Simulation summary

With r²SCAN, we obtain for Lu3ScSb4 (Pm-3m) (+3% uniaxial strain along [111], other dimensions held) a mean nearest-neighbour distance of 3.046 Å, a shortest Sc nearest-neighbour distance of 3.046 Å and a longest center-to-vertex distance in the Sc coordination polyhedron of 3.046 Å.
With r²SCAN, we obtain for AuCuIn2O2Se2 (P-4m2) (on the lattice of AuCuBi2O2Se2) a mean nearest-neighbour distance of 2.442 Å and an average of the 4 shortest interatomic distances from the In site of 2.208 Å.
Calculations on sodium selenide (Pn3̄m) (using the Ag₂Se cell parameters) with GGA-PBEsol yield a mean nearest-neighbour distance of 2.420 Å and an average of the 2 shortest interatomic distances from the Na site of 2.420 Å.
Calculations on GaB4As3PSb (P1) (+2% biaxial strain in the (100) plane, other dimensions held) with r²SCAN yield a mean nearest-neighbour distance of 2.116 Å, a shortest Sb nearest-neighbour distance of 2.303 Å and a longest center-to-vertex distance in the Sb coordination polyhedron of 2.330 Å.
Calculations on ordered MgMo₀.₇₅W₀.₂₅N₂ (Imm2) (-3% (001) biaxial strain, out-of-plane dimension fixed) with r²SCAN yield a mean nearest-neighbour distance of 2.082 Å, a shortest N nearest-neighbour distance of 2.079 Å and a longest center-to-vertex distance in the N coordination polyhedron of 2.126 Å.
With r²SCAN, we obtain for LaPdCuZn (R3m) (-1.5% (0001) biaxial strain, out-of-plane dimension fixed) a mean nearest-neighbour distance of 2.645 Å, a shortest Pd nearest-neighbour distance of 2.563 Å and a longest center-to-vertex distance in the Pd coordination polyhedron of 3.090 Å.
Calculations on Ti5Ir6Cu (Immm) (on the lattice of Ti5Co6Cu) with r²SCAN yield a mean nearest-neighbour distance of 2.506 Å and a mean first-shell distance ⟨R⟩ for the Ir site of 2.687 Å.
Calculations on ZrTaNi₂Ge₄ (P4mm) (+3.6% [001]/[100] shear strain) with r²SCAN yield a mean nearest-neighbour distance of 2.511 Å, a shortest Ge nearest-neighbour distance of 2.331 Å and a longest center-to-vertex distance in the Ge coordination polyhedron of 2.913 Å.